DFT results

compound & space group & theory & result \\
\hline
triclinic TaZnO3 & P-1 & hybrid DFT (HSE06) & electronic permittivity 5.01; refractive index 2.24; birefringence 0.294; reflectance below the gap 0.146; electronic polarisability 9.34 Å³ per formula unit \\
KCuO & I4/mmm & DFT (r2SCAN) & electronic permittivity 3.68; ionic permittivity 2.56; refractive index 1.92; birefringence 0.208; reflectance below the gap 0.099; electronic polarisability 6.60 Å³ per formula unit \\